{"compound": "MoHgBa2O6", "space_group": "#87", "method": "r²SCAN", "average electron effective mass [m₀]": 0.39}
{"compound": "AgAlSe2", "space_group": "P3m1", "method": "LDA", "average electron effective mass [m₀]": 0.09}
{"compound": "Cs3SO4H", "space_group": "#215", "system": "in the Cs3SO4F lattice", "method": "r2SCAN+rVV10", "average electron effective mass [m₀]": 0.52}
{"compound": "ZnKRbTe", "space_group": "#216", "system": "in the RbKHgTe lattice", "method": "HSE06", "average electron effective mass [m₀]": 0.38}